Q: What does r²SCAN with HSE06 band edges give for the point defect Bᵢ in alpha-quartz SiO₂ (in the growth that favours it most, with chemical potentials relative to the elements of -0.12 eV for B) (remark: a lower state may be missing; an unsure finite-size correction; not checked against measurements)?
A: The formation energy with Fermi level at valence band top (charge +3) is -5.37 eV, the formation energy with Fermi level at valence band top (charge +2) is -1.98 eV and the formation energy with Fermi level at valence band top (charge -3) is 25.32 eV.

Task: estimate the HSE06 hybrid DFT result for the point defect Cuᵢ in ferroelectric NbLiO₃ (space group R3c, #161) (with the pure elements as reservoirs) (remark: a lower state may be missing; the guest may have taken a host atom's site; not checked against measurements).
Answer: formation energy with Fermi level at valence band top (charge 0) 2.96 eV